{"formula": "monoclinic Sr2GaGeP", "sg": "P21/m, #11", "xc": "r2SCAN+rVV10", "modulus of rigidity [GPa]": 24, "Young's modulus [GPa]": 59}
{"formula": "Er5Co2Te2", "sg": "Cmcm", "xc": "r2SCAN+rVV10, with independent particles", "thin-film extinction coefficient (k) at λ = 248 nm": 2.05, "film n at 248 nm": 2.07}
{"formula": "elpasolite-type Rb2NaAlF6", "xc": "DFT (r2SCAN)", "formation energy per atom [eV/atom]": -3.46}
{"formula": "rhombohedral MnSnF6", "sg": "R-3, #148", "xc": "hybrid DFT (HSE06)", "calculated direct band gap [eV]": 4.11, "volumetric mass density [g cm⁻³]": 3.69, "energy relative to competing phases [meV atom⁻¹]": -113, "experiment": "density 3.99 g/cm³ (LiSbF6 type, from X-ray cell)"}